| Crystal | Space group | Method | Remark | Result |
|---|---|---|---|---|
| orthorhombic InZnZr2 | No. 65 | PBEsol | without LO-TO splitting | ω_max(Γ) 234 cm^-1 |
| rhombohedral Ge2Pb5S5Se2 | No. 160 | MACE-MPA-0 (machine-learned potential) | - | V/N 25.9 Å3/atom |
| trigonal Li2N2Ti | No. 164 | r2SCAN | - | V/N 8.7 Å3/atom |
| tetragonal GaPbTi2Zr2 | No. 107 | HSE06 | - | calculated electronic band gap 0.00 eV |